Computed values

formula	space group	system	method	remark	result
CaLaAlSn	Amm2	-	PET-MAD-S 1.6 (machine-learned potential)	-	isotropic shear modulus μ (Hill approximation) 27.22 GPa; VRH Young's modulus 68.81 GPa; VRH Poisson's ratio 0.264; longitudinal wave speed cL in a polycrystal 4.340 km/s; vt (polycrystal) 2.457 km/s; elastic-constant Debye temperature TD 262.1 K
Ba2WInO6	Fm-3m	-	DFT (PBEsol)	-	isotropic shear modulus μ (Hill approximation) 75.41 GPa; VRH Young's modulus 195.5 GPa; single-crystal elastic constant C11 275.2 GPa; single-crystal elastic constant C12 102.4 GPa; single-crystal elastic constant C44 68.86 GPa; VRH Poisson's ratio 0.296
TiNb2Si2	P4/mbm	-	PET-OMat-S (machine-learned potential)	-	isotropic shear modulus μ (Hill approximation) 111.4 GPa; VRH Young's modulus 275.4 GPa; single-crystal elastic constant C11 314.3 GPa; single-crystal elastic constant C12 95.33 GPa; single-crystal elastic constant C13 113.0 GPa; single-crystal elastic constant C33 293.8 GPa
Ac2CrAlO6	P4/mmm	-	CHGNet 0.3.0 (machine-learned potential)	not the ground state	isotropic shear modulus μ (Hill approximation) 71.96 GPa; VRH Young's modulus 190.2 GPa; single-crystal elastic constant C11 291.4 GPa; single-crystal elastic constant C12 136.5 GPa; single-crystal elastic constant C13 126.7 GPa; single-crystal elastic constant C33 241.4 GPa
NaCl-type neptunium nitride	-	-	DFT (r2SCAN)	doubtful	isotropic shear modulus μ (Hill approximation) 49.91 GPa; VRH Young's modulus 136.9 GPa; single-crystal elastic constant C11 316.5 GPa; single-crystal elastic constant C12 107.3 GPa; single-crystal elastic constant C44 28.89 GPa; VRH Poisson's ratio 0.371
NaLi5Se6	R32	-	SevenNet-0 (machine-learned potential)	-	isotropic shear modulus μ (Hill approximation) 5.93 GPa; VRH Young's modulus 16.40 GPa; single-crystal elastic constant C11 29.45 GPa; single-crystal elastic constant C12 26.76 GPa; single-crystal elastic constant C13 -0.20 GPa; single-crystal elastic constant C33 109.3 GPa
Sr2ZnPAs	Cmc21	-	SevenNet-0 (machine-learned potential)	-	isotropic shear modulus μ (Hill approximation) 19.27 GPa; VRH Young's modulus 50.46 GPa; VRH Poisson's ratio 0.309; longitudinal wave speed cL in a polycrystal 4.051 km/s; vt (polycrystal) 2.128 km/s; elastic-constant Debye temperature TD 236.0 K
GeGaBiSe	P3m1	fixed GeGaSbSe cell	r2SCAN+D3(BJ)	-	isotropic shear modulus μ (Hill approximation) 17.81 GPa; VRH Young's modulus 45.41 GPa; single-crystal elastic constant C11 96.89 GPa; single-crystal elastic constant C12 27.20 GPa; single-crystal elastic constant C13 20.55 GPa; single-crystal elastic constant C33 28.63 GPa